Within vdW-DF2, Mg(EtCp)2 adsorbed on bare Cu(111) (coverage 0.67 per nm², intact) (remark: the same calculation in r2SCAN+rVV10 missed its lab check; at best metastable, as a reacted form is lower in r2SCAN+rVV10) is found to have an adsorption energy (negative if bound) of -0.65 eV.